We ran r²SCAN on an O atom (bonded to 2 In, 1 Ga and 1 Zn; 3.22 Å from the defect) at interstitial H (charge -1; as H on metal; nearest metals Zn at 1.7 Å, In at 2.1 Å, Zn at 2.9 Å, Ga at 3.0 Å and In at 3.2 Å) in amorphous InGaZnO4 (remark: not checked against measurements; a learned potential made the glass; usually not the lowest form at this charge; includes a lasting rearrangement of the glass; without the cell's charged background, about 0.2 eV higher per unit of positive charge; with the core hole its sign may differ) and found that its initial-state O 1s core-level binding energy shift relative to the O average in the defect-free film is 0.16 eV and its initial-state O 1s core-level binding energy shift relative to the same atom in the defect-free structure is -0.03 eV.